When orthorhombic CsO [Immm] (+1% uniaxial deformation along [001]) is calculated with PBEsol, the lowest q = 0 optical phonon frequency ν_opt (minus sign if imaginary) is 69.91 cm^-1, the ε∞ (isotropic average) is 3.281 and the isotropically averaged refractive index n(λ → ∞) is 1.811.
We ran SevenNet-l3i5 (machine-learned potential) on tetragonal Sr2YNbO6 [P4/mmm] and found that its lowest q = 0 optical phonon frequency ν_opt (minus sign if imaginary) is -289.4 cm^-1.
We ran PBE on tetragonal ordered InP0.5As0.5 [P-4m2] and found that its lowest q = 0 optical phonon frequency ν_opt (minus sign if imaginary) is 69.05 cm^-1.
We ran PBEsol on rhombohedral Li5NCl2 [R-3m] (+1.5% uniaxial deformation along [1-100]) and found that its lowest q = 0 optical phonon frequency ν_opt (minus sign if imaginary) is 101.8 cm^-1, its ε∞ (isotropic average) is 3.723 and its isotropically averaged refractive index n(λ → ∞) is 1.929.
We ran r2SCAN on hexagonal NbN [P63/mmc] (in the HfN lattice) and found that its lowest q = 0 optical phonon frequency ν_opt (minus sign if imaginary) is 111.5 cm^-1.
We ran Stillinger-Weber (force field) on HgZn5Se3Te3 [P3m1] and found that its lowest q = 0 optical phonon frequency ν_opt (minus sign if imaginary) is 27.15 cm^-1.
When K4ZnSbAs [R3m] is calculated with PET-OMAD-S (machine-learned potential), the lowest q = 0 optical phonon frequency ν_opt (minus sign if imaginary) is 25.19 cm^-1.
We ran SevenNet-l3i5 (machine-learned potential) on orthorhombic In2Al2AsSb3 [Pmm2] and found that its lowest q = 0 optical phonon frequency ν_opt (minus sign if imaginary) is 38.32 cm^-1.
When trigonal PdCo2Si6 [P-3m1] is calculated with PET-OMat-S (machine-learned potential), the lowest q = 0 optical phonon frequency ν_opt (minus sign if imaginary) is 74.94 cm^-1.
We ran PET-OMAD-S (machine-learned potential) on monoclinic In4NPAs2 [Pm] and found that its lowest q = 0 optical phonon frequency ν_opt (minus sign if imaginary) is 37.41 cm^-1.
We ran LDA on tetragonal Ba2ZrPbO6 [P4/mmm] and found that its lowest q = 0 optical phonon frequency ν_opt (minus sign if imaginary) is -99.74 cm^-1.
When monoclinic ordered PbS0.5Se0.5 [P2/m] ((010) in-plane biaxial strain of +2%) is calculated with PBEsol, the lowest q = 0 optical phonon frequency ν_opt (minus sign if imaginary) is -29.91 cm^-1.
When 1T-PdTe2 (-1% uniaxial deformation along [1-100]) is calculated with MACE-MPA-0 (machine-learned potential), the lowest q = 0 optical phonon frequency ν_opt (minus sign if imaginary) is 64.11 cm^-1.
When cubic Rb2WTlF6 [Fm-3m] is calculated with MACE-MPA-0 (machine-learned potential), the lowest q = 0 optical phonon frequency ν_opt (minus sign if imaginary) is -87.23 cm^-1.
We ran MACE-MPA-0 (machine-learned potential) on B2 PdAl [Pm-3m] (+0.5% biaxial strain in the (110) plane) and found that its lowest q = 0 optical phonon frequency ν_opt (minus sign if imaginary) is 199.3 cm^-1.
When tetragonal ordered AgCl0.8Br0.2 [I4/mmm] is calculated with PET-OMat-S (machine-learned potential), the lowest q = 0 optical phonon frequency ν_opt (minus sign if imaginary) is 22.42 cm^-1.
When rhombohedral SrMgSe2 [R-3m] (biaxially strained by +1.5% in the (0001) plane, cell otherwise fixed) is calculated with PET-OMat-S+D3(BJ) (machine-learned potential), the lowest q = 0 optical phonon frequency ν_opt (minus sign if imaginary) is 113.0 cm^-1.
When orthorhombic Zr2GeSiO8 [Cmm2] is calculated with PBE, the lowest q = 0 optical phonon frequency ν_opt (minus sign if imaginary) is 29.79 cm^-1, the ε∞ (isotropic average) is 4.816 and the isotropically averaged refractive index n(λ → ∞) is 2.195.
We ran PBEsol on trigonal ordered Mg0.5Cd0.5Te [P3m1] ((0001) in-plane biaxial strain of +1.5%) and found that its lowest q = 0 optical phonon frequency ν_opt (minus sign if imaginary) is 31.06 cm^-1.
When wurtzite AlN [P63mc] (P = 10 GPa) is calculated with PBEsol, the lowest q = 0 optical phonon frequency ν_opt (minus sign if imaginary) is 233.8 cm^-1, the ε∞ (isotropic average) is 4.499, the isotropically averaged refractive index n(λ → ∞) is 2.121 and the double refraction (ne − no) is 0.054. When AlN (P63mc) at ambient pressure is measured, the electronic permittivity is 4.6. When AlN (wurtzite, P63mc) at ambient pressure is measured, the refractive index is 2.15 (300 K, infrared).
When hexagonal Ta2WN3 [P-6] is calculated with MACE-MPA-0 (machine-learned potential), the lowest q = 0 optical phonon frequency ν_opt (minus sign if imaginary) is 34.85 cm^-1.
We ran LDA on trigonal ordered In0.5Ga0.5Sb [P3m1] and found that its lowest q = 0 optical phonon frequency ν_opt (minus sign if imaginary) is 32.57 cm^-1.
When rhombohedral ordered Hg0.5Zn0.5Se [R3m] ((0001) in-plane biaxial strain of +1%) is calculated with Stillinger-Weber (force field), the lowest q = 0 optical phonon frequency ν_opt (minus sign if imaginary) is 55.43 cm^-1.
When orthorhombic Cs2MnFeS4 [Imm2] is calculated with PET-OMat-S (machine-learned potential) (remark: not the ground state), the lowest q = 0 optical phonon frequency ν_opt (minus sign if imaginary) is 26.83 cm^-1.